First-principles data

| formula | symmetry | system | theory | result | expt. |
|---|---|---|---|---|---|
| InGaPAs | R3m, No. 160 | - | PBE+D3(BJ) | calculated band-gap energy 0.00 eV | - |
| Al2TeSe | R3m, No. 160 | - | LDA | hole effective mass m_h* harmonically averaged over directions 0.305 m0; Hill-averaged shear modulus G_H 16.80 GPa; polycrystalline Young's modulus (Hill) 42.22 GPa; single-crystal elastic constant C11 86.97 GPa; single-crystal elastic constant C12 22.51 GPa | - |
| ZnHgTe2 | P3m1 | - | LDA | single-crystal elastic constant C44 15.74 GPa; polycrystalline Poisson's ratio ν (Hill average) 0.333; longitudinal sound velocity v_l (polycrystalline) 3.236 km/s; transverse wave speed c_T in a polycrystalline solid 1.621 km/s; θ_D from the mean sound velocity 173.2 K | - |
| MoSiC2 | R3m, No. 160 | - | PBE | electronic density of states near the Fermi level (within about 0.4 eV) 0.489 states/eV per atom | - |
| AsSbSeTe2 | R3m, No. 160 | - | PBE+D3(BJ) | ρ 6.407 g/cm3; nearest-neighbor distance averaged over all atoms 2.885 Å; cell length a 4.069 Å; length of lattice vector c 28.79 Å; avg. NN distance at the As site (6 neighbors) 2.839 Å | - |
| Mo2SeTe3 | P-6m2 | -3% biaxial strain in the (0001) plane, other dimensions held | HSE06@PBE | calculated lowest direct band-gap energy E_dir 1.043 eV | - |
| Bi2Sb2SeTe5 | - | sheet, uniaxially strained by +0.75% along a shortest lattice vector | HSE06+D3(BJ) | calculated lowest direct band-gap energy E_dir 1.308 eV | - |
| NaCl-type caesium iodide | - | (001) plane strained biaxially by +1.5% | HSE06 | calculated lowest direct band-gap energy E_dir 4.942 eV | CsI (B2 (CsCl type), Pm-3m): band gap = 6.4 eV (at zero pressure) |